Simulation summary

Formula, Space group, System, Method, Remark, Result, measured
Zr2TlN, P63/mmc, (0001) surface, r²SCAN, -, E_surf 1.71 J m-2, -
chalcopyrite AgGaS2, I-42d, -, r²SCAN, -, optical dielectric constant calculated with r2SCAN 6.25, electronic permittivity 5.7 (chalcopyrite)
Ga2 Li1 Zr1, No. 123, compare: mixture, BEEF-vdW against the same mixture relaxed again, -, reaction energy for formation from competing phases with the BEEF-vdW functional 10 meV per atom, -
Sc1 Si7 Zr16, No. 97, -, r²SCAN, -, ρ_calc 5.92 g/cm³; energy relative to the most stable decomposition products 59 meV per atom; cohesive energy 5.99 eV/atom; D(EF) 0.61 per eV per atom, -
Cu24Al7Si, Imm2, dilute Si solute, r²SCAN, -, dissolution energy of the dopant -0.11 eV; dopant solution energy at the solubility limit 0.11 eV; ΔV per solute atom -1.8 Å3; vacancy–solute binding energy Eb 0.09 eV, -
(1 1 1) Ag3 Au1 Cd1 surface, No. 8, -, r²SCAN, -, E_surf 0.87 J m-2, -
Cd2SiO4, Pnma, -, derived from a search for surface states (r²SCAN), may differ on a face or cut of like energy, fraction of the bulk semilocal band gap retained at the surface 84 %, -
TlAgTe, I4/m, -, r²SCAN+rVV10, -, heat of formation -0.23 eV/atom, "TlAgTe (Pnma): formation enthalpy -63.6 kJ/mol (298 K, EMF)"
Cs2 Se5 Si2, No. 15, -, r²SCAN+rVV10, -, bulk modulus K 14 GPa, -
Ag7 Cd4 Ge4 Li1 S16, No. 1, -, r²SCANh, -, heat of formation -0.55 eV/atom, -
GaAlSe3, Cc, -, r²SCAN, -, optical dielectric constant calculated with r2SCAN 6.29, -
Ba3In2WO9, P-3m1, (10-12) surface, r²SCAN, -, valence band maximum below the vacuum level 5.80 eV, -
Bi1 In1 Ti6, No. 200, -, r²SCAN, -, ρ_calc 6.78 g/cm³; energy relative to the most stable decomposition products -1 meV per atom; cohesive energy 4.29 eV/atom; D(EF) 0.69 per eV per atom, -
Cu7 La8 O24 Y1, No. 221, -, r²SCANh, -, calculated band gap Eg 0.45 eV, -
Hg27OS26, F-43m, -, HSEsol, -, magnetic moment per atom 0.00 Bohr magnetons per atom, -
double perovskite Ba2MgTeO6, -, -, HSE06, -, heat of formation -2.33 eV/atom, -